DFT (r2SCAN) run on orthorhombic Fe2MgY2 in Cmmm finished: magnon stiffness constant D = 742 meV Å², exchange stiffness = 11 pJ/m
DFT (r2SCAN) run on monoclinic Br8CsCu2Mo in C2/m finished: magnon stiffness constant D = 1380 meV Å², exchange stiffness = 1.5 pJ/m
DFT (r2SCAN) run on Ra2MgPtO6 in Fm-3m finished: magnon stiffness constant D = 402 meV Å², exchange stiffness = 2.3 pJ/m
DFT (r2SCAN) run on trigonal AgBr9Cs3Mn2 in P-3m1 finished: magnon stiffness constant D = 386 meV Å², exchange stiffness = 3.0 pJ/m
DFT (r2SCAN) run on tetragonal Mn2NiV3 in P4/mmm (remark: may be wrong, to judge by measurements) finished: magnon stiffness constant D = 4480 meV Å², exchange stiffness = 43 pJ/m
DFT (r2SCAN) run on cubic Ba2IrNdO6 in Fm-3m finished: magnon stiffness constant D = 482 meV Å², exchange stiffness = 2.5 pJ/m
DFT (r2SCAN) run on tetragonal Pd5Pt3 in I-4m2 finished: magnon stiffness constant D = 611 meV Å², exchange stiffness = 5.3 pJ/m
DFT (r2SCAN) run on Cs2ScV3F12 in R-3m finished: magnon stiffness constant D = 19 meV Å²
DFT (r2SCAN) run on cubic Ba2O6SbSr in Fm-3m finished: magnon stiffness constant D = 628 meV Å², exchange stiffness = 1.5 pJ/m
DFT (r2SCAN) run on orthorhombic CsF6MgZn in Imma finished: magnon stiffness constant D = 397 meV Å², exchange stiffness = 1.2 pJ/m
DFT (r2SCAN) run on trigonal AgPd2Pt3 in P-3m1 finished: magnon stiffness constant D = 402 meV Å², exchange stiffness = 2.5 pJ/m
DFT (r2SCAN) run on cubic NNi3Pd in Pm-3m finished: magnon stiffness constant D = 650 meV Å², exchange stiffness = 9.3 pJ/m
DFT (r2SCAN) run on double perovskite MgO6ReSr2 finished: magnon stiffness constant D = 674 meV Å², exchange stiffness = 2.2 pJ/m
DFT (r2SCAN) run on rhombohedral Ba3NaO6Pd in R-3c finished: magnon stiffness constant D = 467 meV Å², exchange stiffness = 1.1 pJ/m
DFT (r2SCAN) run on monoclinic AgPd6Rh in C2/m finished: magnon stiffness constant D = 701 meV Å², exchange stiffness = 8.2 pJ/m
DFT (r2SCAN) run on hexagonal MnSe2Ti6 in P-62m finished: magnon stiffness constant D = 479 meV Å², exchange stiffness = 3.3 pJ/m
DFT (r2SCAN) run on trigonal Ba3FeO9Sn2 in P-3m1 finished: magnon stiffness constant D = 206 meV Å², exchange stiffness = 1.6 pJ/m
DFT (r2SCAN) run on orthorhombic Mn2SnTi2 in Cmmm finished: magnon stiffness constant D = 1000 meV Å², exchange stiffness = 19 pJ/m
DFT (r2SCAN) run on cubic F12Mg3NaRb4 in Im-3m finished: magnon stiffness constant D = 431 meV Å², exchange stiffness = 0.61 pJ/m
DFT (r2SCAN) run on monoclinic Cl6Cu2NaRb2 in C2/m finished: magnon stiffness constant D = 68 meV Å², exchange stiffness = 0.09 pJ/m
DFT (r2SCAN) run on orthorhombic Al3Mn2V3 in Immm finished: magnon stiffness constant D = 2400 meV Å², exchange stiffness = 34 pJ/m
DFT (r2SCAN) run on orthorhombic AsGa2MnO8 in Cmmm finished: magnon stiffness constant D = 188 meV Å², exchange stiffness = 1.5 pJ/m
DFT (r2SCAN) run on monoclinic Ag2Ca2F7 in C2/m finished: magnon stiffness constant D = 157 meV Å², exchange stiffness = 0.38 pJ/m
DFT (r2SCAN) run on tetragonal CrMnTiV in P4mm finished: magnon stiffness constant D = 1960 meV Å², exchange stiffness = 28 pJ/m